* KFeAlH6 [#149]: DFT (PBEsol) bulk modulus K 49 GPa
* HfPt2S6 [C2/m]: rev-vdW-DF2 mean atomic volume 20.7 Å³/atom
* Co4Pd3Ru [#71]: DFT (PBEsol) spin polarization near E_F -25.17 %, maximum local spin moment 1.803 μ_B
* MnCo2Pb [#225], -0.75% axial strain in the [001] direction: SevenNet-0 (machine-learned potential) mean atomic volume 14.2 Å³/atom
* CsGaSe2 [#71], at p = 8 GPa: DFT (PBEsol) theoretical direct gap E_g,dir 1.851 eV
* ordered Rb2Zr0.5Ti0.5As2 [#23]: HSE06 hybrid DFT theoretical E_gap 1.04 eV
* LaPdSi2 [#63]: DFT-LDA theoretical E_gap 0.00 eV
* tetragonal AgGaS2: DFT (PBEsol) reciprocal of the direction-averaged inverse hole effective mass 0.329 m₀, median optical transition energy 4.895 eV
* ordered SnS1.5Se0.5 [#6]: MACE-MPA-0+D3(BJ) (machine-learned potential) mean atomic volume 23.0 Å³/atom
* CaLa2IrO6 [R-3], on the lattice of CaLa2CoO6: MACE-MPA-0 (machine-learned potential) elastic modulus C11 261.5 GPa, elastic modulus C12 166.3 GPa, elastic modulus C13 125.4 GPa, elastic modulus C33 185.7 GPa, elastic modulus C44 3.80 GPa
* CuSn2As3 [#9], applied [100]–[010] shear of +3%: PET-OMAD-S (machine-learned potential) strain energy 1.819 meV per atom, stress in shear 0.778 GPa
* CaInBr3 [#160]: HSE06 hybrid DFT enthalpy of formation -1.64 eV atom⁻¹